Computed values

| Compound | System | Theory | Remark | Segregation energy from the film's middle (negative if favorable) [eV per Y] |
|---|---|---|---|---|
| a free-standing (101) film of 6 cation layers cut from tetragonal (P42/nmc) HfO2 | indexed on a 3.6 × 3.6 × 5.2 Å cell, with 2 H2O taken up on each face, doped with 2 Y for Hf and 1 O vacancy per 45 Å² cell, dopants in the second cation layer at the face with the lower vacuum level before doping | one-shot HSE06 on r2SCAN+rVV10 orbitals and geometries | the same calculation in r2SCAN+rVV10 missed its lab check; the doped film is only metastable with the dopants in the middle | 0.010 |